Mg2La3Ag intermetallic (P4/mmm, No. 123)
functional: r2SCAN+SOC
density of states within about 0.2 eV of the Fermi level: 0.962 states/eV per atom

AuAgCuIn3 intermetallic (C2/m, No. 12), neutral v_Cu, 36-atom supercell, referenced to the pure elements
functional: DFT-r2SCAN
formation energy: 0.11 eV

Ba6Pd2Zn, (11-20) film, about 8 Å thick (on the ordered crystal's own axes), with Ca for the outermost Ba
functional: HSE12+SOC
remark: doubtful: so small a gap may close between the k-points
calculated band gap: 0.04 eV

CaMgGe (calcium magnesium germanide) (Pnma, No. 62), As_Ge, 1 of 8 replaced
functional: DFT-PBEsol
substitution energy: -0.70 eV

RhNi4 (I4/m), (110) surface, 4.0 Å film
functional: DFT (LDA)
magnetic moment: 0.73 μB/atom

TaWN2 (tantalum tungsten nitride) (P3m1, No. 156)
functional: DFT-PBEsol
density of states within about 0.4 eV of the Fermi level: 0.596 states/eV per atom

IrPt2Sn4 intermetallic (R-3m, No. 166)
functional: DFT-r2SCAN
density of states within about 0.2 eV of the Fermi level: 0.325 states/eV per atom

RaI4 (P-1)
functional: PET-MAD-S 1.6 (machine-learned potential)
volume: 44.5 Å³/atom